Calculated properties

the MoNiSi(1 0 0) surface (Pnma) (8.9 Å slab) was studied in LDA, where its work function equals 5.0 eV.